Computed values

[DFT (PBE)] Ta3Co2Si2B (space group Cmcm): magnetic moment = 0.00 μB/atom
[r²SCAN linear response, Monte Carlo] MgNi2WN4 (space group I4/mmm): Néel point calculated by the linear-response method = 557 K